LDA gives Au3Te6BrCl2 (P1) (remark: doubtful: it includes the strain energy of another functional's geometry) an energy of mixing ΔE_mix (reference states: AuTe2Cl and AuTe2Br, both in space group Cm) of 2.602 meV/atom.